DFT results

tetragonal Al<sub>4</sub>MnRh<sub>3</sub> [P4/mmm] | r²SCAN | total magnetic moment per atom 0.3 μB/atom
Fe6Co [R-3m], (0001) surface, 11.3 Å film | HISS (remark: doubtful: the cells may be in different spin or electronic states, so their differences needn't come from the stated change) | total magnetic moment per atom 2.7 μB/atom
tetragonal GeMnSc(100) slab [P4/nmm], 9.5 Å thick | HSE06 | total magnetic moment per atom 1.0 μB/atom
trigonal Co<sub>2</sub>Rh<sub>7</sub> [P-31m] | r2SCAN+rVV10 (remark: not the ground state) | total magnetic moment per atom 0.8 μB/atom